DFT results

[r²SCAN] monoclinic strontium molybdate(VI) in C2/c: mean bond length between the Sr site and its 2 nearest neighbours = 2.609 Å